Calculated properties

Rh3Sn4 (R-3m), (10-11) surface, 10.5 Å film | PET-OMAD-S (machine-learned potential) | surface energy per unit area 0.98 J/m^2
Rb2CaCdF6 (Fm-3m), neutral calcium self-interstitial, 40-atom cell, chemical potentials of the pure elements | SevenNet-0+D3(BJ) (machine-learned potential) | defect formation energy -0.51 eV
Ba2SeS3 (P1) | DFT-PBEsol | mean nearest-neighbour distance of Se 2.287 angstrom
PtNi2Cu5 (I4/mmm), (100) surface, 5.4 Å film | DFT-HSE06 (remark: doubtful) | work function φ 4.47 eV
AlB2N2P (I-4m2) | PET-OMat-S (machine-learned potential) | E_f -0.62 eV atom⁻¹
SrGaBi (Pnma), (110) surface, 8.4 Å film | MACE-MPA-0 (machine-learned potential) | surface energy per unit area 0.47 J/m^2
ZrNb3Fe4P4 (Pm) | mBEEF | theoretical E_gap 0.00 eV
Al4NAs3 (C2), neutral Al vacancy (next to 4 As), 48-atom cell, from the pure elements | DFT-r2SCAN (remark: doubtful: it includes the strain energy of another functional's geometry) | defect formation energy 2.97 eV
MgH2OCl2(100) surface (Pnma), film thickness 8.8 Å | DFT-PBEsol | theoretical E_gap 4.90 eV
Rh4PdAl5 (P4/mmm) | r²SCAN+SOC | electronic DOS in a window of about ±0.4 eV centered on the Fermi energy 0.286 states/eV per atom
Hf4CN3 (P4/mmm) | DFT-PBEsol | volume per atom 11.6 Å3/atom
MnFe3Co (Imm2), (100) surface, 4.8 Å film | DFT-HSE06 (remark: doubtful: it includes the strain energy of another functional's geometry) | surface energy per unit area 1.27 J/m^2